Relaxed structures from a DFT study of Al(dmap)(CH3)2 adsorbed on Al-terminated Ni2Al3(10-11)

They can include metastable forms and reference structures, such as a clean host or a free molecule. Learned potentials proposed many of the starting structures, and made any amorphous part.

A slab (Al97C7H18NNi48O), relaxed in rev-vdW-DF2 with the first 80 atoms held:
172
Lattice="14.4624 0 0 -5.5086 13.3723 0 0 0 27.5" pbc="T T F"
Al 3.022 0.398 6
Al 11.372 2.069 6
Al 5.26 3.741 6
Al -0.852 5.412 6
Al 7.498 7.084 6
Al 1.386 8.755 6
Al 9.737 10.427 6
Al 3.625 12.099 6
Al 5.679 1.039 6.107
Al 8.526 1.554 6.054
Al -0.432 2.711 6.107
Al 2.414 3.226 6.054
Al 7.918 4.382 6.107
Al 10.764 4.897 6.054
Al 1.806 6.054 6.107
Al 4.652 6.569 6.054
Al 10.156 7.725 6.107
Al -1.46 8.24 6.054
Al 4.044 9.397 6.107
Al 6.891 9.912 6.054
Al -2.068 11.068 6.107
Al 0.779 11.583 6.054
Al 6.283 12.74 6.107
Al -5.333 13.255 6.054
Ni 1.365 1.507 7.418
Ni 9.716 3.178 7.418
Ni 3.604 4.85 7.418
Ni -2.508 6.521 7.418
Ni 5.842 8.193 7.418
Ni -0.27 9.864 7.418
Ni 8.081 11.536 7.418
Ni 1.969 13.207 7.418
Ni 10.133 0.478 7.528
Ni 4.022 2.149 7.528
Ni 12.372 3.821 7.528
Ni 6.26 5.492 7.528
Ni 0.148 7.164 7.528
Ni 8.498 8.835 7.528
Ni 2.386 10.507 7.528
Ni -3.725 12.178 7.528
Al 5.819 0.945 8.839
Al -0.292 2.617 8.839
Al 8.058 4.288 8.839
Al 1.946 5.96 8.839
Al 10.296 7.631 8.839
Al 4.184 9.303 8.839
Al -1.928 10.974 8.839
Al 6.423 12.646 8.839
Al 2.973 0.43 8.892
Al 8.477 1.587 8.946
Al 11.324 2.102 8.892
Al 2.365 3.258 8.946
Al 5.212 3.773 8.892
Al 10.716 4.929 8.946
Al -0.9 5.445 8.892
Al 4.604 6.601 8.946
Al 7.45 7.116 8.892
Al -1.508 8.273 8.946
Al 1.338 8.788 8.892
Al 6.843 9.944 8.946
Al 9.689 10.459 8.892
Al 0.73 11.616 8.946
Al 3.577 12.131 8.892
Al -5.381 13.287 8.946
Ni 10.275 0.383 10.257
Ni 4.163 2.054 10.257
Ni 12.514 3.726 10.257
Ni 6.402 5.397 10.257
Ni 0.29 7.069 10.257
Ni 8.64 8.74 10.257
Ni 2.529 10.412 10.257
Ni -3.583 12.083 10.257
Ni 12.932 1.025 10.366
Ni 6.82 2.696 10.366
Ni 0.708 4.368 10.366
Ni 9.058 6.04 10.366
Ni 2.946 7.711 10.366
Ni -3.166 9.383 10.366
Ni 5.185 11.054 10.366
Ni -0.927 12.726 10.366
Al 2.495 3.176 11.644
Al 10.84 4.846 11.634
Al 4.734 6.51 11.649
Al -1.375 8.183 11.649
Al 6.973 9.855 11.644
Al 0.856 11.529 11.645
Al -5.248 13.199 11.65
Al 5.819 0.947 11.693
Al 8.627 1.492 11.701
Al -0.314 2.634 11.713
Al 8.039 4.3 11.712
Al 1.913 5.98 11.728
Al 10.266 7.652 11.725
Al 4.164 9.317 11.71
Al -1.965 10.998 11.732
Al 6.376 12.675 11.737
Al 2.939 0.462 11.781
Al 11.286 2.139 11.768
Al 5.178 3.793 11.79
Al -0.933 5.465 11.785
Al 7.412 7.137 11.784
Al 1.307 8.811 11.782
Al 9.652 10.482 11.771
Al 3.523 12.154 11.762
Ni 13.096 0.906 13.175
Ni 6.981 2.589 13.193
Ni 0.886 4.243 13.215
Ni 9.247 5.923 13.2
Ni 3.122 7.601 13.199
Ni -2.988 9.266 13.193
Ni 5.365 10.94 13.185
Ni -0.758 12.597 13.196
Ni 1.264 1.564 13.285
Ni 9.604 3.207 13.314
Ni 3.522 4.907 13.275
Ni -2.59 6.572 13.284
Ni 5.755 8.26 13.281
Ni -0.34 9.92 13.279
Ni 8.008 11.585 13.267
Ni 1.897 13.312 13.328
Al 5.51 1.13 14.389
Al 2.71 3.017 14.417
Al 7.835 4.456 14.447
Al 11.085 4.655 14.376
Al 4.905 6.414 14.442
Al -1.214 8.077 14.444
Al 7.154 9.745 14.438
Al 1.104 11.397 14.403
Al 3.708 12.195 14.437
Al 2.983 0.325 14.495
Al 11.316 1.951 14.453
Al -0.575 2.772 14.46
Al 5.284 3.766 14.516
Al -0.811 5.424 14.503
Al 1.768 6.085 14.498
Al 7.524 7.092 14.5
Al 10.102 7.772 14.491
Al 1.396 8.724 14.501
Al 3.943 9.495 14.458
Al 9.774 10.434 14.48
Al -2.095 11.077 14.516
Al 6.29 12.733 14.541
Al -5.13 13.107 14.459
Al 8.621 1.505 14.703
H 6.573 0.756 16.559
O 8.419 1.704 16.601
H 9.445 5.167 16.854
H 11.096 4.483 16.976
C 7.334 1.048 17.316
H 2.667 12.437 17.267
H 6.185 2.828 17.491
C 10.097 4.509 17.452
Al 9.494 2.665 17.784
H 7.245 4.744 17.966
C 2.288 13.151 18.015
H 10.987 0.593 18.094
C 6.696 2.131 18.176
H 10.256 5.017 18.423
H 1.435 12.682 18.53
C 10.782 1.49 18.703
H 3.093 13.329 18.739
H 11.743 2.017 18.821
H 5.946 1.72 18.873
N 7.738 2.909 18.922
C 7.325 4.338 18.983
H 6.348 4.425 19.487
H 8.074 4.913 19.541
H 10.488 1.138 19.705
H 8.12 1.334 20.3
C 7.892 2.404 20.309
H 8.716 2.937 20.802
H 6.962 2.573 20.877

A slab (Al97C7H18NNi48O), relaxed in rev-vdW-DF2 with the first 80 atoms held:
172
Lattice="14.4624 0 0 -5.5086 13.3723 0 0 0 27.5" pbc="T T F"
Al 3.022 0.398 6
Al 11.372 2.069 6
Al 5.26 3.741 6
Al -0.852 5.412 6
Al 7.498 7.084 6
Al 1.386 8.755 6
Al 9.737 10.427 6
Al 3.625 12.099 6
Al 5.679 1.039 6.107
Al 8.526 1.554 6.054
Al -0.432 2.711 6.107
Al 2.414 3.226 6.054
Al 7.918 4.382 6.107
Al 10.764 4.897 6.054
Al 1.806 6.054 6.107
Al 4.652 6.569 6.054
Al 10.156 7.725 6.107
Al -1.46 8.24 6.054
Al 4.044 9.397 6.107
Al 6.891 9.912 6.054
Al -2.068 11.068 6.107
Al 0.779 11.583 6.054
Al 6.283 12.74 6.107
Al -5.333 13.255 6.054
Ni 1.365 1.507 7.418
Ni 9.716 3.178 7.418
Ni 3.604 4.85 7.418
Ni -2.508 6.521 7.418
Ni 5.842 8.193 7.418
Ni -0.27 9.864 7.418
Ni 8.081 11.536 7.418
Ni 1.969 13.207 7.418
Ni 10.133 0.478 7.528
Ni 4.022 2.149 7.528
Ni 12.372 3.821 7.528
Ni 6.26 5.492 7.528
Ni 0.148 7.164 7.528
Ni 8.498 8.835 7.528
Ni 2.386 10.507 7.528
Ni -3.725 12.178 7.528
Al 5.819 0.945 8.839
Al -0.292 2.617 8.839
Al 8.058 4.288 8.839
Al 1.946 5.96 8.839
Al 10.296 7.631 8.839
Al 4.184 9.303 8.839
Al -1.928 10.974 8.839
Al 6.423 12.646 8.839
Al 2.973 0.43 8.892
Al 8.477 1.587 8.946
Al 11.324 2.102 8.892
Al 2.365 3.258 8.946
Al 5.212 3.773 8.892
Al 10.716 4.929 8.946
Al -0.9 5.445 8.892
Al 4.604 6.601 8.946
Al 7.45 7.116 8.892
Al -1.508 8.273 8.946
Al 1.338 8.788 8.892
Al 6.843 9.944 8.946
Al 9.689 10.459 8.892
Al 0.73 11.616 8.946
Al 3.577 12.131 8.892
Al -5.381 13.287 8.946
Ni 10.275 0.383 10.257
Ni 4.163 2.054 10.257
Ni 12.514 3.726 10.257
Ni 6.402 5.397 10.257
Ni 0.29 7.069 10.257
Ni 8.64 8.74 10.257
Ni 2.529 10.412 10.257
Ni -3.583 12.083 10.257
Ni 12.932 1.025 10.366
Ni 6.82 2.696 10.366
Ni 0.708 4.368 10.366
Ni 9.058 6.04 10.366
Ni 2.946 7.711 10.366
Ni -3.166 9.383 10.366
Ni 5.185 11.054 10.366
Ni -0.927 12.726 10.366
Al 8.61 1.496 11.65
Al 2.49 3.175 11.634
Al 10.848 4.842 11.644
Al -1.375 8.187 11.648
Al 6.97 9.861 11.645
Al 0.855 11.527 11.644
Al -5.248 13.199 11.649
Al 5.795 0.959 11.713
Al -0.324 2.637 11.725
Al 8.013 4.32 11.737
Al 1.928 5.973 11.713
Al 4.748 6.498 11.701
Al 10.276 7.645 11.71
Al 4.182 9.303 11.695
Al -1.959 10.997 11.727
Al 6.386 12.671 11.732
Al 2.942 0.453 11.785
Al 11.289 2.126 11.771
Al 5.163 3.793 11.767
Al -0.934 5.472 11.784
Al 7.409 7.157 11.761
Al 1.308 8.811 11.79
Al 9.655 10.48 11.782
Al 3.534 12.15 11.78
Ni 13.107 0.905 13.194
Ni 6.993 2.589 13.174
Ni 0.887 4.238 13.2
Ni 9.233 5.916 13.184
Ni 3.108 7.602 13.194
Ni -2.997 9.262 13.199
Ni 5.368 10.946 13.196
Ni -0.744 12.607 13.215
Ni 1.288 1.563 13.283
Ni 9.642 3.227 13.267
Ni 3.535 4.941 13.313
Ni -2.603 6.576 13.281
Ni 5.719 8.219 13.329
Ni -0.354 9.918 13.275
Ni 8.002 11.58 13.279
Ni 1.877 13.278 13.285
Al 2.759 3.021 14.376
Al 11.018 4.717 14.438
Al 1.706 6.102 14.449
Al 7.443 6.97 14.436
Al -1.219 8.065 14.441
Al 3.899 9.517 14.393
Al 7.186 9.682 14.403
Al 1.084 11.389 14.418
Al -5.088 13.089 14.443
Al 3.027 0.355 14.502
Al 5.569 1.146 14.461
Al 8.741 1.422 14.459
Al 11.38 2.033 14.48
Al -0.495 2.743 14.491
Al 5.347 3.834 14.45
Al 7.926 4.378 14.54
Al -0.849 5.385 14.5
Al 10.028 7.781 14.459
Al 1.374 8.724 14.518
Al 9.77 10.429 14.501
Al -2.111 11.092 14.498
Al 3.677 12.16 14.494
Al 6.264 12.761 14.516
Al 4.737 6.495 14.701
O 4.48 6.594 16.602
H 4.648 8.662 16.567
H 1.671 4.331 16.857
H 2.929 3.061 16.972
C 4.676 7.845 17.321
H 6.83 7.832 17.254
C 2.527 3.974 17.452
H 2.593 8.223 17.512
Al 4.007 5.229 17.782
H 1.229 6.514 17.996
C 6.031 7.899 18.009
H 6.486 4.61 18.067
C 3.438 8.016 18.19
H 2.119 3.63 18.422
H 6.141 8.861 18.535
C 5.586 4.479 18.691
H 6.182 7.078 18.722
H 5.453 3.392 18.826
N 3.123 6.752 18.934
H 3.535 8.864 18.89
C 1.645 6.589 19.009
H 1.197 7.457 19.522
H 1.405 5.675 19.565
H 5.82 4.895 19.684
C 3.662 6.796 20.316
H 4.738 6.993 20.297
H 3.489 5.829 20.806
H 3.158 7.589 20.892

A slab (Al97C7H18NNi48O), relaxed in rev-vdW-DF2 with the first 80 atoms held:
172
Lattice="14.4624 0 0 -5.5086 13.3723 0 0 0 27.5" pbc="T T F"
Al 3.022 0.398 6
Al 11.372 2.069 6
Al 5.26 3.741 6
Al -0.852 5.412 6
Al 7.498 7.084 6
Al 1.386 8.755 6
Al 9.737 10.427 6
Al 3.625 12.099 6
Al 5.679 1.039 6.107
Al 8.526 1.554 6.054
Al -0.432 2.711 6.107
Al 2.414 3.226 6.054
Al 7.918 4.382 6.107
Al 10.764 4.897 6.054
Al 1.806 6.054 6.107
Al 4.652 6.569 6.054
Al 10.156 7.725 6.107
Al -1.46 8.24 6.054
Al 4.044 9.397 6.107
Al 6.891 9.912 6.054
Al -2.068 11.068 6.107
Al 0.779 11.583 6.054
Al 6.283 12.74 6.107
Al -5.333 13.255 6.054
Ni 1.365 1.507 7.418
Ni 9.716 3.178 7.418
Ni 3.604 4.85 7.418
Ni -2.508 6.521 7.418
Ni 5.842 8.193 7.418
Ni -0.27 9.864 7.418
Ni 8.081 11.536 7.418
Ni 1.969 13.207 7.418
Ni 10.133 0.478 7.528
Ni 4.022 2.149 7.528
Ni 12.372 3.821 7.528
Ni 6.26 5.492 7.528
Ni 0.148 7.164 7.528
Ni 8.498 8.835 7.528
Ni 2.386 10.507 7.528
Ni -3.725 12.178 7.528
Al 5.819 0.945 8.839
Al -0.292 2.617 8.839
Al 8.058 4.288 8.839
Al 1.946 5.96 8.839
Al 10.296 7.631 8.839
Al 4.184 9.303 8.839
Al -1.928 10.974 8.839
Al 6.423 12.646 8.839
Al 2.973 0.43 8.892
Al 8.477 1.587 8.946
Al 11.324 2.102 8.892
Al 2.365 3.258 8.946
Al 5.212 3.773 8.892
Al 10.716 4.929 8.946
Al -0.9 5.445 8.892
Al 4.604 6.601 8.946
Al 7.45 7.116 8.892
Al -1.508 8.273 8.946
Al 1.338 8.788 8.892
Al 6.843 9.944 8.946
Al 9.689 10.459 8.892
Al 0.73 11.616 8.946
Al 3.577 12.131 8.892
Al -5.381 13.287 8.946
Ni 10.275 0.383 10.257
Ni 4.163 2.054 10.257
Ni 12.514 3.726 10.257
Ni 6.402 5.397 10.257
Ni 0.29 7.069 10.257
Ni 8.64 8.74 10.257
Ni 2.529 10.412 10.257
Ni -3.583 12.083 10.257
Ni 12.932 1.025 10.366
Ni 6.82 2.696 10.366
Ni 0.708 4.368 10.366
Ni 9.058 6.04 10.366
Ni 2.946 7.711 10.366
Ni -3.166 9.383 10.366
Ni 5.185 11.054 10.366
Ni -0.927 12.726 10.366
Al 8.607 1.508 11.641
Al 2.486 3.176 11.635
Al -1.386 8.187 11.643
Al 6.956 9.854 11.637
Al 5.803 0.961 11.703
Al -0.328 2.643 11.736
Al 8.004 4.321 11.749
Al 10.853 4.839 11.651
Al 1.944 5.961 11.694
Al 4.755 6.51 11.707
Al 10.275 7.647 11.714
Al -1.966 10.996 11.727
Al 0.861 11.526 11.656
Al 6.396 12.66 11.72
Al -5.248 13.194 11.652
Al 2.941 0.455 11.781
Al 11.292 2.12 11.773
Al 5.156 3.797 11.763
Al -0.931 5.474 11.786
Al 7.413 7.152 11.758
Al 1.293 8.806 11.77
Al 4.127 9.343 11.774
Al 9.651 10.477 11.785
Al 3.538 12.166 11.772
Ni 13.108 0.907 13.189
Ni 7.008 2.587 13.2
Ni 0.893 4.238 13.216
Ni 9.226 5.916 13.165
Ni 3.099 7.611 13.175
Ni -2.986 9.251 13.222
Ni 5.37 10.931 13.202
Ni -0.762 12.622 13.192
Ni 1.296 1.558 13.277
Ni 9.654 3.219 13.264
Ni 3.531 4.965 13.327
Ni -2.603 6.581 13.292
Ni 5.736 8.203 13.308
Ni -0.355 9.926 13.265
Ni 7.992 11.579 13.288
Ni 1.87 13.282 13.277
Al 5.543 1.172 14.435
Al 8.826 1.348 14.419
Al 2.808 3.002 14.358
Al 5.38 3.908 14.433
Al 1.633 6.176 14.39
Al 7.413 6.921 14.425
Al -1.117 8.021 14.405
Al 7.207 9.654 14.387
Al -5.106 13.093 14.448
Al 3.012 0.338 14.502
Al 11.425 2.086 14.485
Al -0.448 2.713 14.518
Al 10.966 4.754 14.464
Al -0.885 5.333 14.497
Al 9.994 7.785 14.455
Al 1.46 8.843 14.474
Al 9.776 10.438 14.5
Al -2.101 11.087 14.498
Al 0.982 11.461 14.459
Al 3.605 12.036 14.473
Al 6.192 12.794 14.471
Al 7.978 4.35 14.574
Al 4.066 9.412 14.608
Al 4.665 6.57 14.762
H 2.614 4.681 16.56
O 4.467 6.76 16.653
H 6.021 10.601 16.824
H 7.188 9.24 16.875
H 5.001 4.837 17.193
C 6.295 9.678 17.361
C 2.882 5.089 17.545
C 4.303 5.62 17.55
H 6.889 6.243 17.451
Al 4.749 8.43 17.503
H 2.169 5.888 17.801
H 2.198 8.504 17.949
H 2.925 10.089 18.221
H 2.782 4.274 18.281
C 3.076 9.009 18.385
H 6.629 9.998 18.368
C 6.977 6.647 18.47
H 7.698 7.474 18.454
N 5.665 7.148 18.943
C 4.674 6.057 18.975
H 7.347 5.852 19.142
H 3.78 6.444 19.487
H 3.037 8.846 19.477
H 5.052 5.19 19.55
H 6.539 8.571 20.231
C 5.817 7.747 20.283
H 4.851 8.14 20.625
H 6.182 6.997 21.006

A slab (Al97C7H18NNi48O), relaxed in rev-vdW-DF2 with the first 80 atoms held:
172
Lattice="14.4624 0 0 -5.5086 13.3723 0 0 0 27.5" pbc="T T F"
Al 3.022 0.398 6
Al 11.372 2.069 6
Al 5.26 3.741 6
Al -0.852 5.412 6
Al 7.498 7.084 6
Al 1.386 8.755 6
Al 9.737 10.427 6
Al 3.625 12.099 6
Al 5.679 1.039 6.107
Al 8.526 1.554 6.054
Al -0.432 2.711 6.107
Al 2.414 3.226 6.054
Al 7.918 4.382 6.107
Al 10.764 4.897 6.054
Al 1.806 6.054 6.107
Al 4.652 6.569 6.054
Al 10.156 7.725 6.107
Al -1.46 8.24 6.054
Al 4.044 9.397 6.107
Al 6.891 9.912 6.054
Al -2.068 11.068 6.107
Al 0.779 11.583 6.054
Al 6.283 12.74 6.107
Al -5.333 13.255 6.054
Ni 1.365 1.507 7.418
Ni 9.716 3.178 7.418
Ni 3.604 4.85 7.418
Ni -2.508 6.521 7.418
Ni 5.842 8.193 7.418
Ni -0.27 9.864 7.418
Ni 8.081 11.536 7.418
Ni 1.969 13.207 7.418
Ni 10.133 0.478 7.528
Ni 4.022 2.149 7.528
Ni 12.372 3.821 7.528
Ni 6.26 5.492 7.528
Ni 0.148 7.164 7.528
Ni 8.498 8.835 7.528
Ni 2.386 10.507 7.528
Ni -3.725 12.178 7.528
Al 5.819 0.945 8.839
Al -0.292 2.617 8.839
Al 8.058 4.288 8.839
Al 1.946 5.96 8.839
Al 10.296 7.631 8.839
Al 4.184 9.303 8.839
Al -1.928 10.974 8.839
Al 6.423 12.646 8.839
Al 2.973 0.43 8.892
Al 8.477 1.587 8.946
Al 11.324 2.102 8.892
Al 2.365 3.258 8.946
Al 5.212 3.773 8.892
Al 10.716 4.929 8.946
Al -0.9 5.445 8.892
Al 4.604 6.601 8.946
Al 7.45 7.116 8.892
Al -1.508 8.273 8.946
Al 1.338 8.788 8.892
Al 6.843 9.944 8.946
Al 9.689 10.459 8.892
Al 0.73 11.616 8.946
Al 3.577 12.131 8.892
Al -5.381 13.287 8.946
Ni 10.275 0.383 10.257
Ni 4.163 2.054 10.257
Ni 12.514 3.726 10.257
Ni 6.402 5.397 10.257
Ni 0.29 7.069 10.257
Ni 8.64 8.74 10.257
Ni 2.529 10.412 10.257
Ni -3.583 12.083 10.257
Ni 12.932 1.025 10.366
Ni 6.82 2.696 10.366
Ni 0.708 4.368 10.366
Ni 9.058 6.04 10.366
Ni 2.946 7.711 10.366
Ni -3.166 9.383 10.366
Ni 5.185 11.054 10.366
Ni -0.927 12.726 10.366
Al 8.607 1.505 11.642
Al 2.485 3.175 11.634
Al -1.383 8.188 11.644
Al 6.959 9.858 11.635
Al 5.803 0.96 11.704
Al -0.329 2.644 11.736
Al 8.003 4.322 11.75
Al 10.852 4.84 11.651
Al 1.943 5.961 11.695
Al 4.754 6.508 11.708
Al 10.276 7.647 11.713
Al -1.965 10.996 11.73
Al 0.861 11.526 11.653
Al 6.395 12.662 11.721
Al -5.247 13.195 11.651
Al 2.943 0.454 11.782
Al 11.291 2.121 11.771
Al 5.155 3.797 11.761
Al -0.931 5.475 11.785
Al 7.411 7.155 11.757
Al 1.298 8.807 11.777
Al 4.14 9.333 11.753
Al 9.653 10.478 11.786
Al 3.538 12.161 11.777
Ni 13.108 0.908 13.187
Ni 7.006 2.588 13.196
Ni 0.893 4.236 13.216
Ni 9.224 5.917 13.165
Ni 3.098 7.61 13.181
Ni -2.986 9.252 13.22
Ni 5.372 10.933 13.202
Ni -0.758 12.62 13.195
Ni 1.296 1.558 13.276
Ni 9.654 3.221 13.26
Ni 3.531 4.966 13.329
Ni -2.606 6.58 13.291
Ni 5.73 8.207 13.319
Ni -0.353 9.923 13.269
Ni 7.994 11.58 13.287
Ni 1.873 13.282 13.281
Al 5.543 1.172 14.437
Al 8.815 1.364 14.426
Al 2.811 2.998 14.355
Al 5.382 3.908 14.428
Al 1.635 6.166 14.395
Al 7.411 6.917 14.423
Al -1.133 8.023 14.41
Al 7.219 9.649 14.377
Al 3.012 0.334 14.503
Al 11.423 2.086 14.482
Al -0.447 2.711 14.52
Al 10.963 4.755 14.466
Al -0.888 5.331 14.496
Al 9.991 7.788 14.454
Al 1.439 8.82 14.49
Al 4.025 9.434 14.547
Al 9.782 10.444 14.502
Al -2.096 11.085 14.503
Al 1 11.451 14.452
Al 3.623 12.064 14.483
Al 6.206 12.794 14.477
Al -5.108 13.097 14.45
Al 7.981 4.347 14.579
Al 4.67 6.567 14.762
H 2.612 4.68 16.554
O 4.485 6.738 16.677
H 5.944 10.523 16.818
H 7.163 9.208 16.889
H 5.018 4.791 17.116
H 6.947 6.192 17.424
C 6.264 9.628 17.377
C 2.913 5.04 17.548
C 4.338 5.561 17.531
Al 4.789 8.332 17.625
H 2.213 5.83 17.86
H 2.606 9.636 17.924
H 2.832 4.193 18.249
C 7.049 6.576 18.449
H 7.75 7.42 18.437
H 6.595 9.993 18.369
C 3.157 8.924 18.561
H 2.448 8.117 18.809
C 4.762 5.922 18.966
N 5.735 7.034 18.963
H 7.451 5.774 19.094
H 5.178 5.031 19.473
H 3.885 6.262 19.537
H 3.389 9.462 19.497
C 5.895 7.588 20.323
H 6.592 8.434 20.287
H 4.923 7.939 20.693
H 6.294 6.823 21.011
